{"formula": "Ta4Si", "sg": "P4/mbm", "xc": "DFT (r2SCAN)", "total magnetic moment per atom [μB/atom]": 0.00}
{"formula": "InCuBi2O6", "sg": "Pbca", "xc": "r2SCAN+rVV10", "total magnetic moment per atom [μB/atom]": 0.00}